DFT results

r2SCAN meta-GGA predicts that tetragonal Zr4FeGa [P4/mcc] has a partial DOS of Zr 4d states at EF per eV and Zr atom of 0.84, a partial DOS of Fe 3d states at EF per eV and Fe atom of 0.58, a partial DOS of Ga 4s states at EF per eV and Ga atom of 0.028 and a partial DOS of Ga 4p states at EF per eV and Ga atom of 0.30.

r2SCAN+U gives Ba2Cu7(AsO4)6 [P-1] an arsenic 4p occupation number per atom of 1.2, an occupied As 4p band center relative to the valence band maximum of -4.87 eV, an oxygen 2p occupation number per atom of 5.1 and an occupied O 2p band center relative to the valence band maximum of -2.70 eV.

r2SCAN+rVV10 gives tetragonal CaLa2GaN [P4/mmm] a partial DOS of Ca 3d states at EF per eV and Ca atom of 0.14, a partial DOS of La 5d states at EF per eV and La atom of 0.39, a partial DOS of La 4f states at EF per eV and La atom of 0.031, a partial DOS of Ga 4s states at EF per eV and Ga atom of 0.008, a partial DOS of Ga 4p states at EF per eV and Ga atom of 0.53 and a partial DOS of N 2p states at EF per eV and N atom of 0.016.

r2SCAN shifted to the HSE06 gap predicts that hexagonal CePH [P63/mmc] has a no(589 nm) of 3.05 and a RI at 589 nm (along c) of 2.98.

r2SCAN meta-GGA gives monoclinic Cu2AlS3 [Cc] a stiffness matrix element C46 of -10.8 GPa.

r2SCAN meta-GGA gives rhombohedral Li4Sn3Se8 [R-3m] an ab-plane effective electron mass of 0.46 m0 and a me*[001] of 0.50 m0.

r2SCAN meta-GGA predicts that tetragonal CeFe2Ge2 [I4/mmm] has an interband contribution to ε2 at 0.5 eV of 45, an interband contribution to ε2 at 0.75 eV of 47, an interband contribution to ε2 at 1 eV of 38, an interband contribution to ε2 at 1.25 eV of 31, an interband contribution to ε2 at 1.5 eV of 24 and an interband contribution to ε2 at 2 eV of 18.

r2SCAN meta-GGA gives monoclinic Fr5BrF4 [C2/m] a r2SCAN band gap before spin-orbit correction of 4.52 eV.

r2SCAN meta-GGA gives hexagonal BaSnGe3O9 [P-6c2] a rate of change of the band gap with pressure of 60.3 meV/GPa, a theoretical slope of Eg versus the natural logarithm of volume of -6.18 eV, a theoretical logarithmic volume derivative of the minimum direct bandgap of -6.33 eV and a B of 103 GPa.

r2SCAN meta-GGA predicts that Nb2V3Fe [P63/mmc] has a C_abs/V of a small sphere in water (400–700 nm) of 9.7 μm²/μm³ and a C_abs/V of a small sphere in water (700–1350 nm) of 3.1 μm²/μm³.

r2SCAN+rVV10 predicts that Rb3Sc3PaS8 [R-3m] has an E_hull of 13 meV atom⁻¹, an E_coh of 5.11 eV per atom, a mass density of 3.71 g/cc and a ΔEf with SOC of -2.000 eV per atom.

r2SCAN meta-GGA gives rhombohedral Hf3N2 [R-3c] a NN Hf–N separation of 2.24 Å.

HSE06 hybrid DFT gives monoclinic Sr2LuWO6 [C2/m] a max abs(m) in W atomic spheres of 0.41 μ_B.

r2SCAN+rVV10 predicts that monoclinic Ag5Te6 [C2/m] has a g(EF) of 0.56 per eV per atom.

r2SCAN meta-GGA predicts that Sr2SiO4 [P21/m] has an average Bader volume of Sr of 16.6 Å^3, an average Bader volume of Si of 2.9 Å^3 and an average Bader volume of O of 16.0 Å^3.

r2SCAN meta-GGA predicts that the 237Np Mössbauer parameters of orthorhombic MnNp2N3 [Immm] has an isomer shift (IS) at the Np site relative to NpAl2 of 0.00 mm/s.

r2SCAN+rVV10 predicts that Rb5OIBr2 [Immm] has an average net Bader charge per Rb atom of 0.80 e, an average net Bader charge per O atom of -1.51 e, an average net Bader charge per I atom of -0.83 e and an average net Bader charge per Br atom of -0.84 e.

r2SCAN+rVV10 predicts that RbYSnS3 [Pnma] has an electric field gradient (EFG) Vzz at tin nuclei of -14.2 ×10²¹ V/m² and an electric field gradient asymmetry η at the tin nucleus of 0.05.

r2SCAN meta-GGA predicts that trigonal Rh2Pd [P-3m1] has an average Bader volume of Rh of 14.0 Å^3 and an average Bader volume of Pd of 14.3 Å^3.

r2SCAN meta-GGA gives hexagonal BaCu3Zn2 [P6/mmm] a real part ε1 of the complex permittivity for 633 nm light of -13 and an imaginary part of the dielectric function at 633 nm of 9.0.

r2SCAN meta-GGA gives tetragonal Ta2Ni9Ge [P4/mmm] a C_abs/V of a small sphere in water (400–700 nm) of 9.6 μm²/μm³ and a C_abs/V of a small sphere in water (700–1350 nm) of 2.6 μm²/μm³.

r2SCAN meta-GGA gives rhombohedral Mg4ZnGa [R-3m] an average Bader volume of Mg of 9.0 Å^3, an average Bader volume of Zn of 47.4 Å^3 and an average Bader volume of Ga of 49.9 Å^3.

r2SCAN meta-GGA predicts that filled skutterudite SrCo4Sb12 has a g(EF) of 0.33 per eV per atom.

r2SCAN meta-GGA predicts that tetragonal Ba4Pd4Ga [P42/n] has a mean atomic volume of 30 A^3/atom.

r2SCAN meta-GGA predicts that orthorhombic La3Ag9Zn2 [Immm] has a zinc 3d occupation number per atom of 10 and a barycentre of the filled part of the Zn 3d band referenced to the Fermi energy of -7.52 eV.

r2SCAN+U+rVV10 predicts that monoclinic GdMnCl6 [C2] has an occupied Cl 3p band center relative to the valence band maximum of -2.22 eV.

r2SCAN meta-GGA predicts that tetragonal MnNiGa2 [P4/mmm] (remark: metallic, and in good metals electrons carry most of the heat) has a Pugh ratio (K/G) of 2.26, a longitudinal elastic wave velocity (vl) of 4.88 km s⁻¹, a shear wave velocity of 2.58 km s⁻¹, an average elastic wave velocity vm of 2.88 km s⁻¹, a ΘD of 366 K and a minimum lattice thermal conductivity of 1.0 W/m-K.

r2SCAN+U gives rhombohedral ZnMn3O7 [R-3] an electric field gradient (EFG) Vzz at zinc nuclei of -1.90 ×10²¹ V/m², an electric field gradient asymmetry η at the zinc nucleus of 0.00, a Zn NQCC (absolute value) of 5.62 MHz, a highest nuclear quadrupole resonance frequency of zinc of 1.69 MHz, an electric field gradient (EFG) Vzz at manganese nuclei of -1.64 ×10²¹ V/m² and an electric field gradient asymmetry η at the manganese nucleus of 0.94.

r2SCAN+rVV10 gives inverse perovskite Pr3InN a lightness in the CIE L*a*b* color space of 80, an a* of 1, a b* (CIELAB color) of 6 and a metric chroma C*ab of 6.

r2SCAN meta-GGA gives tetragonal Ti2MnIr2AuAl2 [P-4m2] a titanium 3d occupation number per atom of 2.9, a barycentre of the filled part of the Ti 3d band referenced to the Fermi energy of -2.85 eV, a manganese 3d occupation number per atom of 6.1, a barycentre of the filled part of the Mn 3d band referenced to the Fermi energy of -1.54 eV, an iridium 5d occupation number per atom of 8.1 and a barycentre of the filled part of the Ir 5d band referenced to the Fermi energy of -3.65 eV.

r2SCAN+rVV10 gives monoclinic Rb2Sc2SnS6 [C2/m] an E_hull of 13 meV atom⁻¹, an E_coh of 4.54 eV per atom, a mass density of 3.33 g/cc and a ΔEf with SOC of -1.625 eV per atom.

r2SCAN+rVV10 gives triclinic C10H10Br6N2O2U [P-1] an electric field gradient (EFG) Vzz at oxygen nuclei of 0.24 ×10²¹ V/m², an electric field gradient asymmetry η at the oxygen nucleus of 0.04, an O NQCC (absolute value) of 0.146 MHz and a highest nuclear quadrupole resonance frequency of oxygen of 0.044 MHz.